Computed values

## ScPd3(100) on top of Cu(100), lattice match 3
r2SCAN+rVV10 results
work of interfacial separation: 3.25 J/m²
shortest distance across the interface: 2.39 Å
V_CPD: 0.128 eV

## Im-3m Mo(110) on F-43m BeTe(110)
r2SCAN+rVV10 results
remark: this method failed a lab check: work of separation
work of interfacial separation: 2.10 J/m²